Simulation summary

Calculations on CuNaKRbF6 [No. 216] with PBEsol yield a calculated band-gap energy of 0.95 eV.
Calculations on a (10-10) slab of PbZnYb (approx. thickness 8 Å, Li instead of the outermost Zn) with HSE12 (remark: doubtful) yield a DOS near EF (about ±0.2 eV) of 0.493 states/eV per atom.
Calculations on CuAgLa2 [No. 31] with PBEsol yield a cell volume per atom of 25.5 A^3/atom.
Calculations on the (100) face of CoBaSi [No. 129] (slab thickness = 9.7 Å) with r²SCAN yield a surface energy σ of 0.94 J m-2.
With HSE06, we obtain for a (010) film of Pt5In (about 12 Å thick, with Ni for the outermost Pt) a DOS near EF (about ±0.2 eV) of 0.292 states/eV per atom, a spin polarisation in the vicinity of the Fermi level of 12.04 % and a max. atomic spin moment ms of 0.938 μB.
Calculations on a neutral In vacancy (site 5 of 6) in ScIn6GaN8 [Pm] (32-atom cell) with r²SCAN yield a cell spin magnetic moment of 3 μB and a max. atomic spin moment ms of 0.724 μB.
With PBEsol, we obtain for a (11-20) slab of RhKF6 (approx. thickness 8 Å, Cl instead of the outermost F) a mean nearest-neighbor separation of 2.077 Å, a vertical height h between the lowest and highest atoms of 7.694 Å and a substituent–host nearest-neighbor distance in the film of 2.222 Å.
With HSE06, we obtain for the (110) surface of NaMnSi2O6 [C2/c] (12.6 Å film) a max. atomic spin moment ms of 3.759 μB.
With HSE06, we obtain for CaO a calculated largest energy gap near the Fermi level of 5.319 eV and a calculated ε(lowest unoccupied) − ε(highest occupied) of 5.319 eV. Experiment gives it a band gap of 7.09 eV (rock-salt).
Calculations on the (010) face of In2CuCa [No. 63] (slab thickness = 5.3 Å) with HSE06 yield a calculated band-gap energy of 0.00 eV.
With HSEsol, we obtain for In5PAs3Sb [No. 44] (remark: doubtful: the gap is so narrow that the bands may be inverted) an electron band mass of 0.02 m0.
With B3PW91, we obtain for Sn_Si (site 3 of 4) in ordered Ge0.25Si0.75 [No. 115] (substituted fraction x = 1/24) a calculated largest energy gap near the Fermi level of 1.478 eV and a calculated ε(lowest unoccupied) − ε(highest occupied) of 1.478 eV.